Computed values

Compound & Symmetry & Case & Functional & Remark & Result & measured \\
\hline
Ag2 Al3 Sr1 & P6/mmm & - & PBEsol & - & volume per atom 19.8 Å^3/atom & - \\
Cu1 In1 O1 & Cmme & - & PBEsol & - & density of electronic states g(E) within roughly 0.2 eV on either side of the Fermi level 0.111 states/eV per atom & - \\
HgMnCl6 & C2/m & - & rev-vdW-DF2 & - & volume per atom 23.8 Å^3/atom & - \\
C16H48Ge4Tl2P2 & P-1 & - & r2SCAN+D3(BJ) & doubtful: the cell isn't fully relaxed & volume per atom 10.2 Å^3/atom & - \\
Cu2 F6 K1 Rb1 & I422 & at 4 GPa & r2SCAN & - & density of electronic states g(E) within roughly 0.2 eV on either side of the Fermi level 0.342 states/eV per atom; maximum spin magnetic moment on a single atom 0.000 Bohr magnetons & - \\
O3 Pb1 Zr1 & P21/m & - & r2SCAN & - & bulk modulus B0 99 GPa & O3 Pb1 Zr1 (orthorhombic (I), Pbam): bulk modulus 154 GPa (K0' fixed at 4, Birch-Murnaghan fit, X-ray diffraction) \\
As1 Cu3 S3 Se1 & Aem2 & - & vdW-DF2 & - & density of electronic states g(E) within roughly 0.4 eV on either side of the Fermi level 0.255 states/eV per atom & - \\
Ag3 Cd3 Mg2 & P-6m2 & -1.6% axial strain in the [1-100] direction & r2SCAN & - & volume per atom 18.8 Å^3/atom & - \\
Br2 Cu1 H4 O4 Pb2 & P4mm & - & PBEsol & - & volume per atom 15.3 Å^3/atom & - \\
Cr2 Pd1 Te6 & P-31m & - & PBEsol & - & magnetic moment 0.56 Bohr magnetons per atom & - \\
Al6 As1 P5 & Cm & - & PBEsol+D3(BJ) & - & calculated direct gap Eg,dir 1.598 eV & - \\
PNO2F6 & C2/m & +2% biaxial strain in the (001) plane & r2SCAN+D3(BJ) & doubtful & volume per atom 11.6 Å^3/atom & - \\